{"compound": "Ni2TiSiO6", "space_group": "C2/c, No. 15", "method": "r2SCAN+U", "calculated band gap [eV]": 2.92}
{"compound": "Bi3Th4PaO15", "space_group": "R3m", "method": "r²SCAN", "density [g/cm³]": 9.69, "energy above competing phases [meV/atom]": 63, "cohesive energy [eV/atom]": 6.61}
{"compound": "SrCaNi2O4 (110)", "space_group": "I4/mmm, No. 139", "method": "r²SCAN", "surface energy [J/m2]": 0.95}
{"compound": "ScV2Ge", "space_group": "P42/n, No. 86", "method": "r²SCAN", "largest atomic moment [μB]": 2.00, "magnetisation [T]": 0.00, "size of the spin polarisation at Fermi level [%]": 0.00}
{"compound": "Sn2VO6", "space_group": "P21, No. 4", "method": "r2SCAN+U+rVV10", "calculated band gap [eV]": 1.62}
{"compound": "Sr2RuNbO6", "space_group": "P-62c, No. 190", "method": "r²SCAN", "density [g/cm³]": 6.04, "energy above competing phases [meV/atom]": 13, "cohesive energy [eV/atom]": 6.02}
{"compound": "SrV2O4", "space_group": "I41/amd", "method": "r2SCAN+U", "volume [Å³/atom]": 12.8}
{"compound": "SrFe4O7", "space_group": "P-31m", "method": "r2SCAN+U", "density [g/cm³]": 4.38, "energy above competing phases [meV/atom]": 145}
{"compound": "Mg2Ru2O7", "space_group": "I4122, No. 98", "method": "r²SCAN", "density [g/cm³]": 4.93, "energy above competing phases [meV/atom]": 116, "cohesive energy [eV/atom]": 4.94}
{"compound": "CuMn3O4", "space_group": "C2/m, No. 12", "method": "r2SCAN+U", "lead of parallel spins over the best other order [meV per magnetic atom]": -20.8}
{"compound": "Ag2OF", "space_group": "Pbam", "method": "r²SCAN", "density [g/cm³]": 7.42, "energy above competing phases [meV/atom]": 30, "cohesive energy [eV/atom]": 2.99}
{"compound": "HgWI6", "space_group": "P-1", "method": "HSE06+D3", "volume [Å³/atom]": 34.2}